First-principles data

Cl₄SSc₄Se₃ [Fmm2], +2% biaxial strain in the (001) plane by LAK => theoretical smallest direct gap 2.284 eV